Calculated properties

the gas-phase dissociative ionization e⁻ + Ru(allyl)I → Ru(allyl) + I⁺ + 2 e⁻ by ωB97M-V//ωB97X-D3(BJ) (remark: not checked against measurements; includes a large, rough spin-orbit shift) -> thermodynamic threshold (T = 0 K) 13.20 eV
isolated neutral Rh–Hg diatomic system, lowest-lying state found, unrestricted orbitals by scalar-relativistic ωB97M-V (remark: unlike r2SCAN's) -> net number of unpaired spins at a separation of 0.45 Å 3, net number of unpaired spins at a separation of 1.1 Å 3, net number of unpaired spins at a separation of 2.6 Å 1
Si-terminated bare CoSi2(111) surface (outermost trilayer Si-Co-Si), surface Si atom (bonded to 3 Co and 2 Si, and to N of the adsorbate; level with the adsorbate-free surface's top heavy atom; one of 2 alike) beside reacted Sn(NMe2)4 (split into C6H18N3Sn (on Co and Si) and C2H6N (on Si)), adsorbate coverage of 0.91 per nm² by r²SCAN on r²SCAN+rVV10 geometries (remark: other products may be lower) -> Si Bader charge (ground state) 0.96 e, net Bader charge of the core-ionized silicon atom, core-hole charge included 0.09 e
polar orthorhombic Hf0.5Zr0.5O2 (space group 29) with a cation-site Ti fraction of 6.25%, (001) film, -2% epitaxial strain, one Hf15Zr15Ti2O64 SQS supercell by DFT-r2SCAN (remark: not checked against measurements) -> mean strain-clamped static permittivity, electronic plus ionic 23.8, static relative permittivity ε_r along the film normal at constant strain 25.4, one third of the trace of the optical dielectric tensor 5.01, long-axis (a) static dielectric constant, strain-clamped 20.8, constant-strain static dielectric constant, b-axis component 25.0, static dielectric constant parallel to the polarization axis c at constant strain 25.4